First-principles data

| formula | case | theory | result |
|---|---|---|---|
| gaseous Si(CF3) | name: (trifluoromethyl)silicon | ωB97M-V//ωB97X-D3(BJ) | Si 3p share of the orbital emptied by vertical ionization 91 %; share of the orbital emptied by vertical ionization that lies outside the free atoms' occupied shells 4 %; root-mean-square radius of the orbital emptied by vertical ionization 1.6 Å |
| gaseous Si(SiCl3)Cl2 | name: dichloro(trichlorosilyl)silicon | ωB97M-V//ωB97X-D3(BJ) | Si 3p share of the orbital emptied by vertical ionization 49 %; Cl 3p share of the orbital emptied by vertical ionization 30 %; Si 3s share of the orbital emptied by vertical ionization 15 %; share of the orbital emptied by vertical ionization that lies outside the free atoms' occupied shells 6 %; root-mean-square radius of the orbital emptied by vertical ionization 2.0 Å |
| gaseous SiMe2(CF3) | name: dimethyl(trifluoromethyl)silicon | ωB97M-V//ωB97X-D3(BJ) | Si 3p share of the orbital emptied by vertical ionization 65 %; Si 3s share of the orbital emptied by vertical ionization 12 %; C 2p share of the orbital emptied by vertical ionization 8 %; H 1s share of the orbital emptied by vertical ionization 8 %; root-mean-square radius of the orbital emptied by vertical ionization 1.7 Å |
| gaseous SiCl | name: chlorosilylidyne radical | ωB97M-V//ωB97X-D3(BJ) | Si 3p share of the orbital emptied by vertical ionization 86 %; Cl 3p share of the orbital emptied by vertical ionization 10 %; root-mean-square radius of the orbital emptied by vertical ionization 1.7 Å |
| gaseous SiEt(NMe2) | name: (dimethylamido)(ethyl)silicon | ωB97M-V//ωB97X-D3(BJ) | Si 3p share of the orbital emptied by vertical ionization 46 %; Si 3s share of the orbital emptied by vertical ionization 25 %; C 2p share of the orbital emptied by vertical ionization 18 %; H 1s share of the orbital emptied by vertical ionization 5 %; root-mean-square radius of the orbital emptied by vertical ionization 1.7 Å |
| gaseous SiMe2(SiH3) | name: dimethyl(silyl)silicon | ωB97M-V//ωB97X-D3(BJ) | Si 3p share of the orbital emptied by vertical ionization 73 %; H 1s share of the orbital emptied by vertical ionization 12 %; Si 3s share of the orbital emptied by vertical ionization 8 %; root-mean-square radius of the orbital emptied by vertical ionization 1.8 Å |
| gaseous SiMe2(OEt) | name: ethoxodimethylsilicon | ωB97M-V//ωB97X-D3(BJ) | Si 3p share of the orbital emptied by vertical ionization 53 %; Si 3s share of the orbital emptied by vertical ionization 15 %; O 2p share of the orbital emptied by vertical ionization 10 %; H 1s share of the orbital emptied by vertical ionization 8 %; C 2p share of the orbital emptied by vertical ionization 8 %; share of the orbital emptied by vertical ionization that lies outside the free atoms' occupied shells 5 % |
| gaseous SiHI2 | name: diiodosilyl radical | ωB97M-V//ωB97X-D3(BJ) | Si 3p share of the orbital emptied by vertical ionization 42 %; I 5p share of the orbital emptied by vertical ionization 36 %; Si 3s share of the orbital emptied by vertical ionization 14 %; H 1s share of the orbital emptied by vertical ionization 4 %; root-mean-square radius of the orbital emptied by vertical ionization 2.1 Å |
| gaseous Hf(SiH3)4 | name: tetrakis(silyl)hafnium | ωB97M-V//ωB97X-D3(BJ) | Si 3p share of the orbital emptied by vertical ionization 55 %; Hf 5d share of the orbital emptied by vertical ionization 26 %; H 1s share of the orbital emptied by vertical ionization 9 %; Si 3s share of the orbital emptied by vertical ionization 5 %; share of the orbital emptied by vertical ionization that lies outside the free atoms' occupied shells 5 %; root-mean-square radius of the orbital emptied by vertical ionization 2.5 Å |
| gaseous SiMe(NCO) | name: (isocyanato)(methyl)silicon | ωB97M-V//ωB97X-D3(BJ) | Si 3p share of the orbital emptied by vertical ionization 37 %; Si 3s share of the orbital emptied by vertical ionization 26 %; C 2p share of the orbital emptied by vertical ionization 16 %; N 2p share of the orbital emptied by vertical ionization 8 %; O 2p share of the orbital emptied by vertical ionization 4 %; root-mean-square radius of the orbital emptied by vertical ionization 1.9 Å |
| gaseous SiEtCl | name: chloro(ethyl)silicon | ωB97M-V//ωB97X-D3(BJ) | Si 3p share of the orbital emptied by vertical ionization 36 %; Si 3s share of the orbital emptied by vertical ionization 22 %; C 2p share of the orbital emptied by vertical ionization 19 %; Cl 3p share of the orbital emptied by vertical ionization 13 %; H 1s share of the orbital emptied by vertical ionization 5 %; root-mean-square radius of the orbital emptied by vertical ionization 1.8 Å |
| gaseous SiCl(OMe)2 | name: chlorodimethoxosilicon | ωB97M-V//ωB97X-D3(BJ) | Si 3p share of the orbital emptied by vertical ionization 30 %; Si 3s share of the orbital emptied by vertical ionization 27 %; O 2p share of the orbital emptied by vertical ionization 21 %; Cl 3p share of the orbital emptied by vertical ionization 13 %; share of the orbital emptied by vertical ionization that lies outside the free atoms' occupied shells 6 %; root-mean-square radius of the orbital emptied by vertical ionization 1.7 Å |
| gaseous Si(iPr)3 | name: triisopropylsilicon | ωB97M-V//ωB97X-D3(BJ) | Si 3p share of the orbital emptied by vertical ionization 70 %; C 2p share of the orbital emptied by vertical ionization 12 %; Si 3s share of the orbital emptied by vertical ionization 9 %; H 1s share of the orbital emptied by vertical ionization 5 %; root-mean-square radius of the orbital emptied by vertical ionization 1.8 Å |
| gaseous SiH2(PMe3) | name: dihydrido(trimethylphosphine)silicon | ωB97M-V//ωB97X-D3(BJ) | Si 3p share of the orbital emptied by vertical ionization 62 %; Si 3s share of the orbital emptied by vertical ionization 23 %; H 1s share of the orbital emptied by vertical ionization 7 %; root-mean-square radius of the orbital emptied by vertical ionization 1.8 Å |
| gaseous SiH2(CO) | name: carbonyldihydridosilicon | ωB97M-V//ωB97X-D3(BJ) | Si 3p share of the orbital emptied by vertical ionization 55 %; Si 3s share of the orbital emptied by vertical ionization 21 %; C 2p share of the orbital emptied by vertical ionization 8 %; H 1s share of the orbital emptied by vertical ionization 7 %; O 2p share of the orbital emptied by vertical ionization 7 %; root-mean-square radius of the orbital emptied by vertical ionization 1.7 Å |
| gaseous SiFClI | name: chlorofluoroiodosilyl radical | ωB97M-V//ωB97X-D3(BJ) | Si 3p share of the orbital emptied by vertical ionization 30 %; Si 3s share of the orbital emptied by vertical ionization 25 %; I 5p share of the orbital emptied by vertical ionization 24 %; Cl 3p share of the orbital emptied by vertical ionization 12 %; F 2p share of the orbital emptied by vertical ionization 5 %; share of the orbital emptied by vertical ionization that lies outside the free atoms' occupied shells 5 % |
| gaseous SiEt | name: ethylsilicon | ωB97M-V//ωB97X-D3(BJ) | Si 3p share of the orbital emptied by vertical ionization 94 %; root-mean-square radius of the orbital emptied by vertical ionization 1.7 Å |
| gaseous AlMe2(SiMe3) | name: dimethyl(trimethylsilyl)aluminium | ωB97M-V//ωB97X-D3(BJ) | Si 3p share of the orbital emptied by vertical ionization 34 %; C 2p share of the orbital emptied by vertical ionization 27 %; Al 3p share of the orbital emptied by vertical ionization 17 %; H 1s share of the orbital emptied by vertical ionization 9 %; root-mean-square radius of the orbital emptied by vertical ionization 2.2 Å |
| gaseous SiCl2(OSiH3) | name: dichloro(siloxo)silicon | ωB97M-V//ωB97X-D3(BJ) | Si 3p share of the orbital emptied by vertical ionization 34 %; Cl 3p share of the orbital emptied by vertical ionization 27 %; Si 3s share of the orbital emptied by vertical ionization 26 %; O 2p share of the orbital emptied by vertical ionization 7 %; share of the orbital emptied by vertical ionization that lies outside the free atoms' occupied shells 5 %; root-mean-square radius of the orbital emptied by vertical ionization 1.8 Å |
| gaseous Si(OH)(OEt)2 | name: diethoxo(hydroxo)silicon | ωB97M-V//ωB97X-D3(BJ) | Si 3p share of the orbital emptied by vertical ionization 30 %; O 2p share of the orbital emptied by vertical ionization 29 %; Si 3s share of the orbital emptied by vertical ionization 28 %; share of the orbital emptied by vertical ionization that lies outside the free atoms' occupied shells 6 %; root-mean-square radius of the orbital emptied by vertical ionization 1.7 Å |
| gaseous Hf(SiH3)(OMe)3 | name: trimethoxo(silyl)hafnium | ωB97M-V//ωB97X-D3(BJ) | Si 3p share of the orbital emptied by vertical ionization 58 %; Hf 5d share of the orbital emptied by vertical ionization 14 %; H 1s share of the orbital emptied by vertical ionization 10 %; Hf 6s share of the orbital emptied by vertical ionization 8 %; share of the orbital emptied by vertical ionization that lies outside the free atoms' occupied shells 6 %; root-mean-square radius of the orbital emptied by vertical ionization 1.6 Å |
| gaseous SiH2(OH2) | name: aquadihydridosilicon | ωB97M-V//ωB97X-D3(BJ) | Si 3p share of the orbital emptied by vertical ionization 62 %; Si 3s share of the orbital emptied by vertical ionization 24 %; H 1s share of the orbital emptied by vertical ionization 12 %; root-mean-square radius of the orbital emptied by vertical ionization 1.6 Å |
| gaseous Ta(SiH3)Cl4 | name: tetrachloro(silyl)tantalum | ωB97M-V//ωB97X-D3(BJ) | Si 3p share of the orbital emptied by vertical ionization 31 %; Ta 5d share of the orbital emptied by vertical ionization 27 %; Cl 3p share of the orbital emptied by vertical ionization 26 %; H 1s share of the orbital emptied by vertical ionization 7 %; share of the orbital emptied by vertical ionization that lies outside the free atoms' occupied shells 5 %; root-mean-square radius of the orbital emptied by vertical ionization 2.0 Å |
| gaseous SiMe2(NiPr2) | name: (diisopropylamido)dimethylsilicon | ωB97M-V//ωB97X-D3(BJ) | Si 3p share of the orbital emptied by vertical ionization 47 %; N 2p share of the orbital emptied by vertical ionization 18 %; Si 3s share of the orbital emptied by vertical ionization 13 %; C 2p share of the orbital emptied by vertical ionization 9 %; H 1s share of the orbital emptied by vertical ionization 6 %; share of the orbital emptied by vertical ionization that lies outside the free atoms' occupied shells 4 % |
| gaseous Si(CF3)Cl2 | name: dichloro(trifluoromethyl)silicon | ωB97M-V//ωB97X-D3(BJ) | Si 3p share of the orbital emptied by vertical ionization 40 %; Cl 3p share of the orbital emptied by vertical ionization 25 %; Si 3s share of the orbital emptied by vertical ionization 20 %; F 2p share of the orbital emptied by vertical ionization 4 %; share of the orbital emptied by vertical ionization that lies outside the free atoms' occupied shells 6 %; root-mean-square radius of the orbital emptied by vertical ionization 1.8 Å |
| gaseous Si(OH) | name: hydroxosilicon | ωB97M-V//ωB97X-D3(BJ) | Si 3p share of the orbital emptied by vertical ionization 92 %; O 2p share of the orbital emptied by vertical ionization 4 %; root-mean-square radius of the orbital emptied by vertical ionization 1.7 Å |
| gaseous Si2H5 | name: disilanyl radical | ωB97M-V//ωB97X-D3(BJ) | Si 3p share of the orbital emptied by vertical ionization 83 %; H 1s share of the orbital emptied by vertical ionization 7 %; Si 3s share of the orbital emptied by vertical ionization 6 %; root-mean-square radius of the orbital emptied by vertical ionization 1.7 Å |
| gaseous SiH2(OEt) | name: ethoxodihydridosilicon | ωB97M-V//ωB97X-D3(BJ) | Si 3p share of the orbital emptied by vertical ionization 59 %; O 2p share of the orbital emptied by vertical ionization 14 %; Si 3s share of the orbital emptied by vertical ionization 13 %; H 1s share of the orbital emptied by vertical ionization 10 %; share of the orbital emptied by vertical ionization that lies outside the free atoms' occupied shells 4 %; root-mean-square radius of the orbital emptied by vertical ionization 1.6 Å |
| gaseous In(SiH3)3 | name: tris(silyl)indium | ωB97M-V//ωB97X-D3(BJ) | Si 3p share of the orbital emptied by vertical ionization 57 %; In 5p share of the orbital emptied by vertical ionization 21 %; H 1s share of the orbital emptied by vertical ionization 13 %; Si 3s share of the orbital emptied by vertical ionization 4 %; share of the orbital emptied by vertical ionization that lies outside the free atoms' occupied shells 6 %; root-mean-square radius of the orbital emptied by vertical ionization 2.4 Å |
| gaseous Si(CF3)Cl | name: chloro(trifluoromethyl)silicon | ωB97M-V//ωB97X-D3(BJ) | Si 3p share of the orbital emptied by vertical ionization 32 %; Si 3s share of the orbital emptied by vertical ionization 23 %; Cl 3p share of the orbital emptied by vertical ionization 16 %; F 2p share of the orbital emptied by vertical ionization 12 %; C 2p share of the orbital emptied by vertical ionization 8 %; C 2s share of the orbital emptied by vertical ionization 5 % |
| gaseous Sc(SiMe3)Cl2 | name: dichloro(trimethylsilyl)scandium | ωB97M-V//ωB97X-D3(BJ) | Si 3p share of the orbital emptied by vertical ionization 44 %; Sc 3d share of the orbital emptied by vertical ionization 15 %; Sc 4s share of the orbital emptied by vertical ionization 10 %; C 2p share of the orbital emptied by vertical ionization 10 %; H 1s share of the orbital emptied by vertical ionization 7 %; share of the orbital emptied by vertical ionization that lies outside the free atoms' occupied shells 8 % |
| gaseous SiH(OSiH3) | name: hydrido(siloxo)silicon | ωB97M-V//ωB97X-D3(BJ) | Si 3p share of the orbital emptied by vertical ionization 47 %; Si 3s share of the orbital emptied by vertical ionization 24 %; H 1s share of the orbital emptied by vertical ionization 20 %; O 2p share of the orbital emptied by vertical ionization 6 %; root-mean-square radius of the orbital emptied by vertical ionization 1.6 Å |